First-principles data

## SSeSn2 (space group P4/mmm, no. 123)
DFT-PBE results
remark: doubtful: it includes the strain energy of another functional's geometry
excess enthalpy over a mechanical mixture of Fm-3m SnSe and Fm-3m SnS: 13.71 meV/atom

## CoFe4Ni2 (space group R-3m, no. 166)
PET-OMat-S (machine-learned potential) results
volume per atom: 11.4 Å³/atom

## GaInSe2 (space group I4/mcm, no. 140)
DFT-PBEsol results
volume per atom: 24.5 Å³/atom

## O10TiV2W (space group Pmn21, no. 31)
r²SCAN+rVV10 results
volume per atom: 15.4 Å³/atom

## SnSi3 (space group Pmn21), (100) surface, 6.0 Å film, hydrogen-capped
DFT-r2SCAN results
ionization potential: 4.94 eV

## CNNbTa (space group Pmm2, no. 25), P_N center (next to 2 Nb and 4 Ta), with 25% phosphorus
DFT-PBEsol results
lattice parameter a: 3.166 angstrom
b: 4.502 angstrom
lattice constant c: 6.460 angstrom
⟨dNN⟩ (dopant site, 6-fold coordination): 2.465 angstrom
volumetric strain based on volume per atom: 6.673 %

## HfO4Sn (space group Cmmm, no. 65), V_Sn^{×} center, in-plane biaxial strain of +3%, (001)-oriented ({001} in the tetragonal setting), supercell size 24 atoms
DFT-HSE06 results
calculated largest gap near EF: 1.942 eV
calculated HOMO-LUMO energy gap ΔEHL: 0.104 eV
total spin moment ms of the cell: 4 μ_B
largest atomic spin magnetic moment: 0.708 μ_B

## Sn5ZnO6 (space group Pm)
SevenNet-l3i5+D3(BJ) (machine-learned potential) results
bulk modulus B: 33 GPa